monoclinic ordered Ga0.5Al0.5P in Cm, +2.4% uniaxial strain along [010] by GFN1-xTB (tight binding) => energy relative to the unstrained cell 3.847 meV/atom, uniaxial stress, positive in tension 2.312 GPa
LaBiAl2O6 in Imm2 by MACE-MPA-0 (machine-learned potential) => lowest optical phonon at the zone centre (negative if imaginary) -55.07 cm⁻¹